Calculated properties

Q: What does r2SCAN give for an O atom (bonded to 2 Ga and 1 Zn; 2.82 Å from the defect) at interstitial H (charge -1; as a hydroxyl; nearest metals In at 2.4 Å, Zn at 2.5 Å, Ga at 2.6 Å, Zn at 2.9 Å and In at 3.0 Å) in amorphous InGaZnO4 (remark: such values missed their lab check; a learned potential made the glass; the structure isn't a minimum in HSE06; it may ionize in a larger cell; metals trap two of the electrons, and in HSE06 such forms are almost never as stable as charge +1)?
A: The C_Q (e²qQ/h) of ¹⁷O is 5.90 MHz and the quadrupolar asymmetry parameter ηQ is 0.46.